cubic RuHfSb (F-43m, #216), relaxed using the r2SCAN functional by r²SCAN with spin–orbit coupling → mean Fermi velocity v_F 3.57 ×10⁵ m/s
HfSiSe (P4/nmm), r2SCAN structure by LAK → mean Fermi velocity v_F 8.30 ×10⁵ m/s
tetragonal In8RhLa2 (P4/mmm, #123), relaxed using the r2SCAN functional by r²SCAN with spin–orbit coupling → mean Fermi velocity v_F 7.34 ×10⁵ m/s
hexagonal Ru3LuB2 (P6/mmm, #191), relaxed using the r2SCAN functional by DFT (PBEsol) → mean Fermi velocity v_F 4.58 ×10⁵ m/s